{"compound": "TiTaO4", "space_group": "Pc, #7", "method": "r²SCAN+U", "electron effective mass [m_e]": 2.00}
{"compound": "Pd4InBi", "space_group": "C2/m, #12", "method": "DFT (r2SCAN)", "cell volume per atom [Å^3/atom]": 18}